Computed values

When rhenium-doped 2H-MoS₂ (P63/mmc) at a doping concentration of 2.3×10²¹ cm⁻³ (12.5% of Mo sites) (layered bulk, neutral dopants in a periodic supercell, undoped r2SCAN+rVV10 lattice parameters, without SOC) is calculated with r2SCAN on r2SCAN+rVV10 geometries (remark: not checked against measurements), the mean energy of the Re d level in the conduction band (above the valence band edge) is 1.25 eV, the bottom of the Re d level in the conduction band (above the valence band edge) is 0.760 eV, the top of the Re d level in the conduction band (above the valence band edge) is 1.42 eV, the filling of the Re d level in the conduction band is 22 % and the share on Re of the Re d level in the conduction band is 33 %.